an O vacancy holding one H in amorphous InGaZnO4 of low density (5.24 g/cm³) (mean over sites) was studied in HSE06 (remark: a learned potential made the glass; not checked against measurements; the RPA puts such levels lower in energy; some of its traps are shallow in r2SCAN, and may ionise in a larger cell), where its transition level below conduction band (+1/-1) equals -0.42 eV and its transition level below conduction band (+1/-1, after any downhill hop at each charge) equals -0.57 eV.